According to transition-state theory on ωB97M-V//r2SCAN+rVV10, the reaction [C2H3O2]* + Ru(cymene)(chd) → [C2H3O2]Ru(cymene)* + chd (Ru(cymene)(chd) = (1,3-cyclohexadiene)(p-cymene)ruthenium) at a full inhibitor layer of acetic acid (bound by AcOH + OH* → C2H3O2* + H2O; 0.7 per nm²) on methylated amorphous SiO₂ with 2.8 Si-CH₃/nm² and 1.4 OH/nm² (model of SiOCH) (lateral cell area 1.45 nm², under 10 Pa of gas) (remark: not checked against measurements; from a constrained structure, not a true saddle; one patch of a glass that a learned potential made; the constraint may raise the top; the slab may have a lower form; the true top may be higher; with estimated vibrations) has a log10(net TOF / s⁻¹) at 150 °C, without competing reactions of -35.4, a log10(net TOF / s⁻¹) at 250 °C, without competing reactions of -29.3 and a log10(net TOF / s⁻¹) at 350 °C, without competing reactions of -25.1.